First-principles data

We ran r²SCAN on GdAuSn (P63mc) and found that its elastic shear modulus is 46.3 GPa, its Young's modulus is 117 GPa, its Poisson's ratio σ is 0.27, its crystallographic density D_x is 10.9 g/cm3, its K is 82.0 GPa and its universal anisotropy index (5G_V/G_R + K_V/K_R − 6) is 0.22.